Compound, System, Method, Remark, Transition level above valence band of 4H-SiC (+2/+1) [eV], Transition level above valence band of 4H-SiC (+1/0) [eV], Transition level above valence band of 4H-SiC (0/-1) [eV], Transition level above valence band of 4H-SiC (-1/-2) [eV]
interstitial carbon near the 4H-SiC(11-20)/SiO2 interface, "depth 6.3 Å in 4H-SiC (interface 2), coordination 1C+2Si for q = +2, 1C+3Si for q = -2", HISS, one site in one model; the same calculation in HSE06 missed its lab check, 1.05, 1.81, 2.88, 3.26